Computed values

| crystal | space group | case | functional | integrated spin magnetization in the atom's Voronoi volume [electrons] |
|---|---|---|---|---|
| diamond cubic Si | Fd-3m | interstitial Ir, charge 0, spin 1/2, about Cs symmetry, nucleus: Ir with 6 Si at 2.33 to 2.44 Å, part of the defect, 2.33 Å from the atom with the most spin | DD-PBE0 on HSE06 geometries | 0.144 |